First-principles data

Crystal	Space group	Theory	Result
tetragonal BaCr2As2	I4/mmm	r²SCAN	EFG Vzz (Ba) -4.42 ×10²¹ V/m²; quadrupole asymmetry parameter for barium 0.00; Ba NQCC (absolute value) 25.2 MHz; highest Ba NQR frequency 12.6 MHz; EFG Vzz (Cr) 1.97 ×10²¹ V/m²; quadrupole asymmetry parameter for chromium 0.00
tetragonal HfTa2Pd9	I4/mmm	r²SCAN	EFG Vzz (Hf) -9.90 ×10²¹ V/m²; quadrupole asymmetry parameter for hafnium 0.00; Hf NQCC (absolute value) 807 MHz; highest Hf NQR frequency 173 MHz; EFG Vzz (Ta) -9.20 ×10²¹ V/m²; quadrupole asymmetry parameter for tantalum 0.00